DFT results

Hf$_{2}$S$_{3}$Se, neutral vacancy on the sulfur sublattice (site 3 of 6) in a sheet, 36 atoms per supercell, pure elements as reference by r²SCAN+rVV10 (remark: doubtful: it includes the strain energy of another functional's geometry) → formation energy 4.31 eV
Ag$_{3}$Sn (No. 139), neutral vacancy on the silver sublattice (site 1 of 2), 32-site supercell, μ_Ag at the Ag-rich limit by DFT-HSE06 (remark: doubtful: it includes the strain energy of another functional's geometry) → formation energy 0.29 eV
Cd$_{4}$Zn$_{4}$SSe$_{7}$ (No. 156), neutral vacancy on the selenium sublattice (site 7 of 7), 48 atoms per supercell, pure elements as reference by SevenNet-l3i5 (machine-learned potential) → formation energy 3.19 eV
In$_{7}$N$_{2}$PAs$_{4}$ (No. 44), neutral vacancy on the nitrogen sublattice (site 1 of 2), 28 atoms per supercell, pure elements as reference by DFT-PBEsol → formation energy 0.07 eV
La$_{2}$Pt$_{3}$SnSi$_{4}$ (No. 115), neutral platinum-on-silicon antisite defect (site 2 of 3), 30 atoms per supercell, pure elements as reference by DFT-PBEsol (remark: doubtful) → formation energy 1.35 eV
Ti2IrRhNi2Al2 (P-4m2), neutral Ti-on-Al antisite, 32-atom cell, from the pure elements by DFT-PBEsol → formation energy 0.87 eV
BaSi$_{2}$ (No. 191), neutral barium self-interstitial, 36-site supercell, μ_Ba at the Ba-rich limit by DFT-HSE06 (remark: doubtful: it includes the strain energy of another functional's geometry) → formation energy 3.02 eV
Mo$_{4}$Cr$_{5}$ (No. 139), neutral vacancy on the molybdenum sublattice, 27-site supercell, μ_Mo at the Mo-rich limit by DFT-HSE06 (remark: doubtful: it includes the strain energy of another functional's geometry) → formation energy 3.71 eV
Ba$_{3}$ZrRu$_{2}$O$_{9}$ (No. 194), neutral vacancy on the barium sublattice (site 1 of 2), 30 atoms per supercell, pure elements as reference by r²SCAN-L → formation energy 6.32 eV
SrLaIn (No. 194), neutral indium-on-strontium antisite defect, 36 atoms per supercell, pure elements as reference by PET-MAD-S 1.6 (machine-learned potential) → formation energy -0.52 eV
Nb2VWC3 (R3m), neutral Nb-on-W antisite, 28-atom cell, from the pure elements by DFT-r2SCAN → formation energy -1.84 eV
La2Zn4Al3Si (P-4m2), neutral Si vacancy, 40-atom cell, from the pure elements by DFT-r2SCAN → formation energy 1.03 eV
Cd$_{3}$Zn$_{3}$S$_{4}$Te$_{2}$ (No. 8), neutral tellurium-on-zinc antisite defect (site 1 of 3), 36 atoms per supercell, pure elements as reference by r²SCAN+SOC (remark: doubtful: it includes the strain energy of another functional's geometry) → formation energy 2.58 eV
Bi$_{4}$V$_{2}$O$_{11}$ (No. 2), neutral oxygen self-interstitial, 34 atoms per supercell, pure elements as reference by DFT-PBEsol → formation energy 0.54 eV
ScTiO (No. 129), neutral vacancy on the scandium sublattice, 24 atoms per supercell, pure elements as reference by DFT-HSE06 (remark: doubtful: it includes the strain energy of another functional's geometry) → formation energy 0.83 eV
Na$_{3}$LuCl$_{6}$ (No. 148), neutral lutetium-on-sodium antisite defect (site 1 of 2), 30 atoms per supercell, pure elements as reference by vdW-DF-C09 (remark: doubtful: it includes the strain energy of another functional's geometry) → formation energy 3.55 eV
Y2Sc4InN7 (Imm2), neutral N vacancy (site 4 of 7), 28-atom cell, from the pure elements by MS1 (remark: doubtful: it includes the strain energy of another functional's geometry) → formation energy 3.83 eV
Hf2TiGeO8 (P2/m), neutral O vacancy (next to 2 Ge and 1 Hf), 24-atom cell, from the pure elements by DFT-HSE06 → formation energy 5.20 eV
In5GaTe4Se2 (P3m1), neutral Se vacancy (next to 6 In), 36-atom cell, from the pure elements by DFT-r2SCAN → formation energy 1.41 eV
Cd$_{6}$SSe$_{2}$Te$_{3}$ (No. 115), neutral cadmium-on-tellurium antisite defect (site 1 of 2), 24 atoms per supercell, pure elements as reference by DFT-HSE06 (remark: doubtful: it includes the strain energy of another functional's geometry) → formation energy 3.59 eV
Sn$_{8}$Ge$_{2}$S$_{9}$Se (No. 1), neutral selenium-on-sulfur antisite defect (site 2 of 9), 40 atoms per supercell, pure elements as reference by DFT-HSE06 (remark: doubtful: it includes the strain energy of another functional's geometry) → formation energy 0.01 eV
V$_{11}$Fe (No. 12), neutral vacancy on the vanadium sublattice (site 1 of 5), 24-site supercell, μ_Fe at the Fe-rich limit by PET-OMat-S (machine-learned potential) → formation energy 2.23 eV
LiAlPb$_{2}$O$_{6}$ (No. 146), neutral oxygen self-interstitial, 40 atoms per supercell, pure elements as reference by DFT-HSE06 (remark: doubtful: it includes the strain energy of another functional's geometry) → formation energy 2.06 eV
MgIrRhAl (No. 216), neutral vacancy on the aluminum sublattice, 32 atoms per supercell, pure elements as reference by DFT-PBEsol → formation energy 5.48 eV